| Crystal | Space group | Case | Method | Remark | Result |
|---|---|---|---|---|---|
| CuSbS2O8 | Pm | - | DFT-PBEsol | - | volume 12.9 Å³ per atom |
| GaAl2BN4 | P-6m2, #187 | - | PBEsol+D3(BJ) | - | average electron effective mass 0.28 m0 |
| HfSSe | - | two-dimensional (2D) nanosheet | DFT-PBEsol | doubtful: the k-points may have missed a band edge, or a crossing of bands | average electron effective mass 1.13 m0 |
| NaBiH6 | R-3 | +1.5% biaxial strain in the (0001) plane | DFT-r2SCAN | doubtful: the gap is so narrow that the bands may be crossed or inverted | calculated minimum direct band gap 0.232 eV |